{"compound": "CsAg2CeF8", "space_group": "I422, No. 97", "method": "r²SCAN", "Vzz(F) [×10²¹ V/m²]": 8.19, "quadrupole asymmetry parameter for fluorine": 0.15}
{"compound": "CmI3", "space_group": "R-3, No. 148", "method": "r²SCAN+rVV10", "Vzz(I) [×10²¹ V/m²]": -14.2, "quadrupole asymmetry parameter for iodine": 0.04, "magnitude of the I quadrupole coupling constant [MHz]": 237, "highest nuclear quadrupole resonance frequency of iodine [MHz]": 71.1}
{"compound": "BaSr3In3", "space_group": "R-3m", "method": "r²SCAN", "Vzz(Ba) [×10²¹ V/m²]": 6.45, "quadrupole asymmetry parameter for barium": 0.00, "magnitude of the Ba quadrupole coupling constant [MHz]": 36.8, "highest nuclear quadrupole resonance frequency of barium [MHz]": 18.4, "Vzz(Sr) [×10²¹ V/m²]": 4.83, "quadrupole asymmetry parameter for strontium": 0.18}
{"compound": "Ca3Pt2In", "space_group": "Immm", "method": "r²SCAN", "Vzz(In) [×10²¹ V/m²]": 0.91, "quadrupole asymmetry parameter for indium": 0.42, "magnitude of the In quadrupole coupling constant [MHz]": 17.0, "highest nuclear quadrupole resonance frequency of indium [MHz]": 2.80}
{"compound": "LiBa3Tc2O9", "space_group": "P-3m1", "method": "r²SCAN", "Vzz(Li) [×10²¹ V/m²]": -0.03, "Vzz(Tc) [×10²¹ V/m²]": -1.19, "quadrupole asymmetry parameter for technetium": 0.45, "magnitude of the Tc quadrupole coupling constant [MHz]": 3.71, "highest nuclear quadrupole resonance frequency of technetium [MHz]": 0.608}
{"compound": "C13H11NNiO6", "space_group": "P-1, No. 2", "method": "r²SCAN+rVV10", "Vzz(N) [×10²¹ V/m²]": -6.94, "quadrupole asymmetry parameter for nitrogen": 0.22, "magnitude of the N quadrupole coupling constant [MHz]": 3.43, "highest nuclear quadrupole resonance frequency of nitrogen [MHz]": 2.76, "Vzz(Ni) [×10²¹ V/m²]": 0.77, "quadrupole asymmetry parameter for nickel": 0.73}
{"compound": "Cs2BiInCl6", "space_group": "P2_1/c, No. 14", "method": "r²SCAN+rVV10", "Vzz(Cs) [×10²¹ V/m²]": 2.88, "quadrupole asymmetry parameter for cesium": 0.55, "magnitude of the Cs quadrupole coupling constant [MHz]": 0.239, "highest nuclear quadrupole resonance frequency of cesium [MHz]": 0.050, "Vzz(Bi) [×10²¹ V/m²]": -1.81, "quadrupole asymmetry parameter for bismuth": 0.33}
{"compound": "Ta3Cr3N", "space_group": "Fd-3m, No. 227", "method": "r²SCAN", "Vzz(Ta) [×10²¹ V/m²]": -9.83, "quadrupole asymmetry parameter for tantalum": 0.73, "magnitude of the Ta quadrupole coupling constant [MHz]": 754, "highest nuclear quadrupole resonance frequency of tantalum [MHz]": 152, "Vzz(N) [×10²¹ V/m²]": -0.51, "quadrupole asymmetry parameter for nitrogen": 0.00}
{"compound": "Cs2SnICl3", "space_group": "I4mm, No. 107", "method": "r²SCAN+rVV10", "Vzz(Sn) [×10²¹ V/m²]": -3.78, "quadrupole asymmetry parameter for tin": 0.00, "Vzz(I) [×10²¹ V/m²]": 10.1, "quadrupole asymmetry parameter for iodine": 0.00, "magnitude of the I quadrupole coupling constant [MHz]": 168, "highest nuclear quadrupole resonance frequency of iodine [MHz]": 50.4}
{"compound": "TaRuZn", "space_group": "Cmcm, No. 63", "method": "r²SCAN", "Vzz(Ta) [×10²¹ V/m²]": 17.7, "quadrupole asymmetry parameter for tantalum": 0.39, "magnitude of the Ta quadrupole coupling constant [MHz]": 1360, "highest nuclear quadrupole resonance frequency of tantalum [MHz]": 287, "Vzz(Ru) [×10²¹ V/m²]": 1.41, "quadrupole asymmetry parameter for ruthenium": 0.10}
{"compound": "PdPt2Zn8", "space_group": "Immm", "method": "r²SCAN", "Vzz(Pd) [×10²¹ V/m²]": -1.75, "quadrupole asymmetry parameter for palladium": 0.28, "magnitude of the Pd quadrupole coupling constant [MHz]": 28.0, "highest nuclear quadrupole resonance frequency of palladium [MHz]": 8.26}
{"compound": "ScCoSn", "space_group": "P4/nmm, No. 129", "method": "r²SCAN", "Vzz(Sc) [×10²¹ V/m²]": -0.22, "quadrupole asymmetry parameter for scandium": 0.33, "magnitude of the Sc quadrupole coupling constant [MHz]": 1.15, "highest nuclear quadrupole resonance frequency of scandium [MHz]": 0.244, "Vzz(Co) [×10²¹ V/m²]": 1.98, "quadrupole asymmetry parameter for cobalt": 0.88}